First-principles data

Compound, Space group, Case, Theory, Substitution energy [eV]
S4 Sn3 Te4 Ti1, "C2, #5", "vanadium substituting for Sn (next to 2 S and 4 Te), 1 of 6 replaced", PBEsol, -1.10